r2SCAN+rVV10 run on H-terminated Si(001)-(2×1), band of the Ge-B stretch of BH2 bonded to two Ge (mixed with the skeletal bend at GeH bonded to B, Ge and two Si; the higher in wavenumber of 2 such; one mode per cell) at the reacting site after the step BH3(g) + H* → BH2* + H2(g) (at a surface Ge atom next to Ge), 2.4 nm² surface cell (remark: the product may have lower forms) finished: mean length of the stretching bonds = 1.987 Å, Cartesian force constant between the bond's two atoms (along the bond) = 11.6 eV/Å², share of the named motion in the band = 48 %
PBEsol run on amorphous SiO2 surface with 4.1 OH groups per nm², band of the O-H stretch of OH bonded to Si (one mode per cell) at the reacting site after the step O-H* + (O)2HfCl2* → (O)3HfCl* + HCl (earlier: HfCl4 binds at O-H and loses Cl as HCl, then the grafted group loses Cl as HCl to another O-H), 1.5 nm² surface cell (remark: one small patch, and a learned potential made the glass; the product may have lower forms) finished: mean length of the stretching bonds = 0.970 Å
rev-vdW-DF2 run on (0001) face of beta-Si3N4 carrying 6.0 NH2 sites and 6.0 NH sites per nm², band of the antisymmetric N-H stretch of weakly hydrogen-bonded NH2 bonded to Si (one mode per cell) at the reacting site after the step N-H* + SiMe3Cl → N-SiMe2Cl* + CH4, 1.5 nm² surface cell (remark: the product may have lower forms) finished: mean length of the stretching bonds = 1.022 Å